{"formula": "rhombohedral Al₂NP", "sg": "R3m", "case": "(112̄0) facet, 7.0 Å film", "xc": "GGA-PBE", "average nearest-neighbor distance [Å]": 1.984, "slab thickness between the outermost nuclei [Å]": 6.353, "shortest interatomic distance d_min [Å]": 1.833}
{"formula": "hexagonal SrBa₃", "sg": "P6₃/mmc", "case": "neutral Ba-site vacancy, 24-atom cell", "xc": "GGA-PBEsol", "mean outward NN displacement Δr around the defect [Å]": -0.021, "largest displacement of a host atom [Å]": 0.086}
{"formula": "LiGaSi", "sg": "F-43m", "xc": "PET-OMat-S (machine-learned potential)", "compression modulus [GPa]": 63}
{"formula": "rhombohedral Al₂Li₃", "sg": "R3̄m", "case": "Sn on the Al site, under +1% of biaxial strain in the (0001) plane ({111} on the underlying cubic axes), 1 in 14", "xc": "SevenNet-0 (machine-learned potential)", "substitution energy E_sub [eV]": -0.44}